amorphous HfO2 with 6.7 OH per 100 Å² of surface, reaction O-H* + Hf(NEtMe)4 → O-Hf(NEtMe)3* + HNEtMe (Hf(NEtMe)4 = tetrakis(ethylmethylamido)hafnium) at a full inhibitor layer of butanethiol (bound by BuSH + OH* → C4H9S* + H2O; 3.3 per nm²), 1.19 nm² slab cell, gas phase at 10 Pa by transition-state theory on rev-vdW-DF2//r2SCAN+rVV10 (remark: not checked against measurements; from a constrained structure, not a true saddle; one patch of a glass that a learned potential made; with estimated vibrations) -> log10 of the surface reaction rate constant relative to the adsorbed state, k in s⁻¹, T = 250 °C -5.1
AlN(0001) (initially 0.75 ML NH2 + 0.25 ML NH3 filling the Al top sites) with 1.0 F atoms per nm² in place of NH2, surface unit cell of 1.00 nm² by HSE06//r2SCAN+rVV10 (remark: the polar slab has an unscreened field) -> vacuum level offset between the modified and unmodified surfaces (modified minus unmodified), referenced to the bulk-like region of the slab 0.38 eV
amorphous In-Ga-Zn oxide (In:Ga:Zn = 1:3:6) by r²SCAN (remark: a learned potential made the glass; sensitive to soft modes) -> ionic part of the static dielectric constant 8.2
NiAl3 [Pnma], Al_Ni center by RPBE + defect scattering theory (remark: not checked against measurements) -> orientationally averaged specific residual resistivity (dilute limit) 11.4 μΩ cm per at.%
gas-phase SnCl(NH2)3 fragmenting into Sn(NH2)3 and atomic chlorine by r2SCAN-D4//ωB97X-D3(BJ) (remark: not checked against measurements) -> D_0 3.78 eV
O at an interstitial site in low-density amorphous InGaZnO4, ρ = 5.24 g cm⁻³, site where the 0 charge state forms a peroxide anion, each O coordinated to two In, at 2.15 and 2.43 Å for one O and 2.15 and 2.23 Å for the other by DD-PBE0 (remark: a learned potential made the glass; not checked against measurements, and a related check on crystals missed; one site in one model; includes a lasting rearrangement of the glass) -> charge-state transition level (0/2−) under the CBM 1.58 eV, charge-state transition level (0/2−) referenced to the VBM 2.26 eV
hydroxylated anatase TiO2(001) with 4.7 singly coordinated OH per nm², after adsorbing 1.6 HCl per nm², surface unit cell of 1.28 nm² by r2SCAN+rVV10 -> valence band edge of the slab, referenced to the vacuum level -7.30 eV, slab EC relative to the vacuum level -5.00 eV
tin at the (11-22)[1-100] symmetric tilt grain boundary in hcp ruthenium, 1 solute atom per 0.95 nm² by GGA-PBEsol (remark: only its sign in r2SCAN was checked against measurements) -> solute-induced change in the work of separation per solute atom in the Rice-Wang model, lowest-energy site on either fracture surface (negative = embrittling) -2.38 eV
hydroxylated α-cristobalite SiO2(101) (4.9 OH/nm², single silanols), etch step (*O)2Si(OH)2 + HCOOH(g) → (*O)Si(OCHO)(OH)2 + *OH (HCOOH breaking the Si-O back bond; once the site has reacted with 1 H2O), 1.63 nm² supercell by r2SCAN+rVV10 -> calculated electronic band gap of the thin slab prior to the step, with surface states included 6.59 eV, calculated electronic band gap of the thin slab in the transition structure, with surface states included 5.22 eV, calculated Eg of the thin slab with adsorbed products, surface states included 5.87 eV
TiN(001)/a-HfO2/TiN(001) stack with 5.2 excess O nm⁻² and an interstitial H, 2.4 Å from the terminating plane of the electrode at interface 1, density per area 8.6×10¹³ cm⁻² by LAK (remark: one site in one model) -> number of electrons the electrode gains from the defect, from Bader analysis 0.32, hydrogen Bader charge 0.58 e
NiSi2 (nickel disilicide) [Fm-3m], freestanding (111) thin film (t = 3.11 nm), 30 atomic planes, both surfaces ending in Si 0.78 Å above the adjacent Ni plane as cut by RPBE on rescaled r2SCAN geometries (remark: this method missed its lab check on elements' work functions) -> WF 4.50 eV
clean Cu(111) surface, reaction [C5H7O2]* + Hf(NMe2)4 → NMe2* + [C5H7O2]Hf(NMe2)3* (Hf(NMe2)4 = tetrakis(dimethylamido)hafnium) at a full inhibitor layer of acetylacetone (enol) (bound by Hacac → C5H7O2* + ½ H2; 2.7 per nm²), 1.48 nm² slab cell, gas phase at 10 Pa by transition-state theory on r2SCAN+rVV10 (remark: not checked against measurements; an unconfirmed saddle; includes a rearrangement of the surface; with estimated vibrations) -> Arrhenius activation energy referenced to the adsorbed state at 250 °C 0.70 eV, log10(ν / s⁻¹) of the reaction out of the adsorbed state at 250 °C 13.1, log10 of the surface reaction rate constant relative to the adsorbed state, k in s⁻¹, T = 250 °C 6.3, log10 of the site-normalized forward reaction rate in s⁻¹ at 250 °C, treating the reaction as irreversible -1.7
fluorinated wurtzite ZnO(0001), with 5.6 bridging F per nm², after adsorbing 1.8 HF per nm², 1.08 nm² cell by r2SCAN+rVV10 (remark: a rebuilt layer, which a real surface needn't reach; from a provisional projection; the polar slab has an unscreened field) -> bond-averaged F–Zn ICOHP for added F with 3-fold Zn coordination and at least one bonded Zn more than 0.6 Å above it -1.03 eV, ICOBI_avg(F–Zn) for introduced F bound to 3 Zn (the highest of them more than 0.6 Å above that F) 0.10
H interstitial in a TiN(001)/monoclinic ZrO2(010)/TiN(001) stack, 1.9 Å from the terminating plane of the electrode at interface 1, density per area 9.2×10¹³ cm⁻² by r²SCAN (remark: one site in one model; the defect moves or rebonds away from this site; not checked against measurements) -> E_form (EF = electrode Fermi level, μ referenced to molecular H2) -0.25 eV
Ag (silver) [Fm-3m], Mo_Ag center by PBEsol + defect scattering theory (remark: the functionals differ widely) -> residual resistivity per atomic percent in the dilute limit 13.2 μΩ cm per at.%
diamond-cubic germanium, In_Ge center, -1 charge state, 1 × 10²⁰ defects per cm³, excluding phonon scattering by free carriers by r2SCAN + T-matrix and Boltzmann transport (remark: this method missed its lab check on dopants that give free carriers) -> mean defect scattering rate of 0.5 THz phonons 0.016 ns⁻¹, mean defect scattering rate of 1 THz phonons 0.34 ns⁻¹, mean defect scattering rate of 1.5 THz phonons 5.3 ns⁻¹, mean defect scattering rate of 2 THz phonons 87 ns⁻¹, mean defect scattering rate of 3 THz phonons 39 ns⁻¹, mean defect scattering rate of 4 THz phonons 6.5 ns⁻¹
reaction cyclo[CH2CH2CH2CHCHCH]* → chd* + H* on Si-terminated tetragonal WSi2(112), chd: 1,3-cyclohexadiene by r2SCAN+rVV10//rev-vdW-DF2 (remark: not checked against measurements) -> ΔrE for separately adsorbed species -0.55 eV
amorphous 1:3:2 indium-gallium-zinc oxide, O atom (bonded to 1 In, 1 Ga and 1 Zn; 3.66 Å from the defect) at interstitial H (charge +1; as a hydroxyl; nearest metals Ga at 2.4 Å, In at 2.7 Å, In at 2.7 Å, Ga at 3.0 Å and Zn at 3.3 Å) by LAK on r2SCAN geometries (remark: such values missed their lab check; a learned potential made the glass) -> C_Q (e²qQ/h) of ¹⁷O 4.79 MHz
otherwise uncovered (110) surface of GaSb, reaction CH3* → CH3(g) (desorption of a radical) at a surface Ga atom, adjacent to a bare antimony site, in-plane cell area 1.58 nm² by RPBE//r2SCAN+rVV10 (remark: not checked against measurements) -> energy change on desorption 1.25 eV
a free-standing (11-20) film of 7 cation layers cut from wurtzite (P63mc) GaN, bare by r2SCAN+rVV10 (remark: not checked against measurements) -> ⟨q_Bader⟩ of cations in cation layer 1 (surface layer = 1, average of both faces) 1.52 e, ⟨q_Bader⟩ of cations in cation layer 2 (surface layer = 1, average of both faces) 1.62 e, ⟨q_Bader⟩ of cations in cation layer 3 (surface layer = 1, average of both faces) 1.61 e, ⟨q_Bader⟩ of cations in cation layer 4 (surface layer = 1, average of both faces) 1.62 e
gaseous ZrCl2(OH)2, name: dichlorodihydroxozirconium by binary-encounter-Bethe (BEB) theory on Hartree-Fock orbitals with an ωB97M-V threshold (remark: not checked against measurements; Hartree-Fock's electronic state may differ from DFT's) -> Maxwellian EII rate coefficient at kT_e = 2 eV 1.7e-16 m³/s, Maxwellian EII rate coefficient at kT_e = 3 eV 1.8e-15 m³/s, Maxwellian EII rate coefficient at kT_e = 5 eV 1.4e-14 m³/s, Maxwellian EII rate coefficient at kT_e = 10 eV 8.3e-14 m³/s
Al-terminated θ-CuAl2(110) / L12 Al3Sc(111) junction, stacking listed from the bottom, 4:3 coincidence supercell, up to 2.1% strain, close-packed rows aligned by PBEsol + Landauer transport (remark: the same calculation in r2SCAN missed its lab check on sharp joins of pure metals; an idealized interface) -> RA 1.67 fΩ m², avg. electron reflectance as seen from the bottom CuAl2 side 65.5 %, mean backscattering probability for electrons from the upper Al3Sc 41.8 %, Landauer G/A 0.3221 ×10¹⁵ S/m²
polar orthorhombic (Pca21) HfO2 with Y on 12.5% of the cation sites and compensating vacancies on 3.12% of the O sites, with the dopants clustered on neighbouring sites, stress-free, Hf28Y4O62 cell by r²SCAN (remark: not checked against measurements) -> mean optical dielectric constant 4.57
3C-silicon carbide [F-43m], Ti_Si center, Δμi = 0 for all elements, relative to the elemental phases by HSE (remark: a hybrid suits this metal reservoir poorly; not checked against measurements) -> formation energy ΔEf with the Fermi level at the center of the bandgap 1.04 eV, thermodynamically stable charge state at EF = E_VBM + Eg/2 0.00 e, E_form at the VBM (q = 0) 1.04 eV
F_O defect in a-Ga-Zn-O (Ga/Zn = 1/5), fourfold O site in the pristine host, with Ga at 1.82 Å and Zn at 1.94, 2.07 and 2.11 Å by HISS (remark: a learned potential made the glass; not checked against measurements; one site in one model; the ion has left its site, so it's more like an interstitial near a neutral vacancy) -> charge-state transition level (+/−) under the CBM -0.28 eV
LaScO3 (perovskite), coherently strained (001) film, biaxial ε∥ = -2%, P21/m symmetry by r2SCAN+rVV10 (remark: not checked against measurements) -> calculated band gap Eg 4.5 eV
gaseous YCl3(NH3), name: amminetrichloroyttrium by ωB97M-V without VV10//ωB97X-D3(BJ) -> net dipole moment 5.01 D
the reaction HF* → F* + H* on Rh(111) precovered with 13.9 F per nm², 1.01 nm² cell by rev-vdW-DF2 (remark: not checked against measurements; an adsorbed state may be short-lived; an adsorbed atom has sunk below the surface; the products may have a lower form, or attract) -> ΔrE for separately adsorbed species 2.17 eV
free-standing α-Al2O3(10-10) slab (corundum, R-3c) with 12 cation layers, H2O adsorbed on both surfaces at 3 per 62 Å² each, indexed to lattice parameters 4.8, 4.8 and 13.0 Å by LDA on r2SCAN+rVV10 geometries (remark: the same calculation in r2SCAN+rVV10 missed its lab check) -> surface formation energy (mean of both faces, relative to the crystal and free H2O at 0 K) 0.7 J m-2, integral adsorption energy per H2O, starting from the uncovered film (negative for exothermic uptake) -2.475 eV
gaseous RuH2Cl⁻, triplet, anion of: chlorodihydridoruthenium by ωB97X-D3(BJ) -> distance from central Ru to ligand H 1.608 Å, ruthenium–chlorine distance 2.382 Å, Cl-Ru-H bond angle (min.) 142 °, maximum Cl–Ru–H valence angle 143 °, θ(H–Ru–H) 74 °
gaseous [GaH3]2, name: gallium trihydride dimer by ωB97M-V//ωB97X-D3(BJ) -> first vertical ionization energy 11.14 eV
Ni(CO)_ads → Ni_ads + CO_ads step on the Al/Ni-terminated NiAl(110) surface by harmonic transition-state theory on optB88-vdW//rev-vdW-DF2 (remark: the same calculation in rev-vdW-DF2 missed its lab check on barriers) -> lg(k_fwd/s⁻¹) at 200 °C 4.5, lg(k_fwd/s⁻¹) at 300 °C 5.9, lg(k_fwd/s⁻¹) at 400 °C 6.8, log₁₀(k_−1/s⁻¹), reverse step, per site with θ = 1 for each reacting adsorbate, T = 300 °C 10.3